Q: What does RPBE + transition-state theory with a kT/h prefactor give for the interface of SiO₂ on Si₀.₅Ge₀.₅(001) (strained to match Si) with a nearby Si dangling bond whose three back bonds go to Ge, O and Si (0.7 Å into the Si0.5Ge0.5 from interface 2, total charge 0, reaction: Si-H + H2O → Si-OH + H2) (remark: one path at one site in one model; an end point may not be fully relaxed; not checked against measurements)?
A: The log10 of the forward rate constant (s⁻¹) from the ZPE-corrected barrier at 125 °C is -4.9, the log10 of the forward rate constant (s⁻¹) from the ZPE-corrected barrier at 400 °C is 2.6, the zero-point-corrected log10 of the reverse reaction rate in s⁻¹ at 125 °C is -4.2 and the zero-point-corrected log10 of the reverse reaction rate in s⁻¹ at 400 °C is 3.0.